Q: What does r2SCAN give for Cl on an Al site at the metastable structure of the coincident-site interface of θ-CuAl$_{2}$(001) (Al termination) with WC-type TaN(0001) (N termination) (one solute per 1.08 nm² of interface, lattice-matched at 3:15 surface cells with a 15° twist, mismatch strain of 0.1% and -3.7% taken up by TaN) (remark: not checked against measurements; an idealized interface, with no sites tried inside the TaN; the clean interface may be only metastable; may depend strongly on the coverage; a lower structure may exist; the fracture surfaces are metastable; a lower, rearranged form isn't counted; the conductor would break within itself first)?
A: The free-surface segregation energy (substitutional, bulk CuAl2 reference, solute on the CuAl2 fracture face, negative = binding) is -3.58 eV.

Task: estimate the r2SCAN result for Zn-for-Al substitution at the coincidence-site-lattice interface of θ-CuAl2(001) (Al-terminated) and TiN(001) (Γ = 1/0.72 atoms/nm², 1:4 interface supercell, twisted by 0°, TiN lattice strained 0.3% and 0.3%) (remark: not checked against measurements; an idealized interface, with no sites tried inside the TiN).
Answer: free-surface segregation energy (substitutional, bulk CuAl2 reference, solute on the CuAl2 fracture face, negative = binding) -0.26 eV